First-principles data

1. As1 Pd1 Rh1 (P4/nmm): r2SCAN magnetic moment per atom 0.00 μB/atom
2. Zr4V3CrAs4 (Pm): PBEsol (remark: the magnetic order is undecided) magnetic moment per atom 0.05 μB/atom
3. Au1 B1 Ni1 (P3̄m1): r2SCAN magnetic moment per atom 0.00 μB/atom
4. ThFe (Cmcm): r2SCAN magnetic moment per atom 0.00 μB/atom
5. C1 Fe2 La1 Si1 (Cmcm): r2SCAN magnetic moment per atom 0.00 μB/atom
6. Ga2 Nb1 O5 (Pc): r2SCAN magnetic moment per atom 0.00 μB/atom
7. O5 Ru1 Ti2 (Pmn2₁): r2SCAN+U magnetic moment per atom 0.01 μB/atom
8. beta-Mg₃As₂ (P3̄m1): r2SCAN+rVV10 magnetic moment per atom 0.00 μB/atom
9. Y2CrCo3 (R-3m): PBEsol (remark: the magnetic order is undecided) magnetic moment per atom 0.00 μB/atom
10. GeS4 (I41/amd): r2SCAN+rVV10 magnetic moment per atom 0.00 μB/atom
11. CsBa2Au2Bi (P-3m1): r2SCAN+rVV10 magnetic moment per atom 0.00 μB/atom
12. CeSi2O6 (P-31m): r2SCAN magnetic moment per atom 0.00 μB/atom
13. Al2 Ge3 N4 (P1): r2SCAN magnetic moment per atom 0.00 μB/atom
14. Mg3 N1 Sb1 (P3̄m1): r2SCAN magnetic moment per atom 0.00 μB/atom
15. Mg2 O4 S2 (P2₁/c): r2SCAN+rVV10 magnetic moment per atom 0.00 μB/atom
16. BaNiInO4 (Pmmn): r2SCAN+U (remark: the magnetic order is undecided) magnetic moment per atom 0.14 μB/atom
17. Cu1 In1 N4 Si1 Sn2 (Pm): r2SCAN+rVV10 magnetic moment per atom 0.00 μB/atom
18. Fe3 Ir1 Pd2 (Cmmm): r2SCAN magnetic moment per atom 0.00 μB/atom
19. NaSr11Ti8V4N24 (Cm): r2SCAN magnetic moment per atom 0.00 μB/atom
20. O4 Pa1 Y1 (I4₁/amd): r2SCAN magnetic moment per atom 0.00 μB/atom
21. B1 Co1 Ni1 (Pnma): r2SCAN magnetic moment per atom 0.54 μB/atom
22. As1 F1 Ti2 (P4/mmm): r2SCAN+rVV10 magnetic moment per atom 0.00 μB/atom
23. Fe2 Mn1 Pt1 (P4/mmm): r2SCAN magnetic moment per atom 2.56 μB/atom
24. C3 Mo1 V2 (P6₃/mmc): r2SCAN magnetic moment per atom 0.00 μB/atom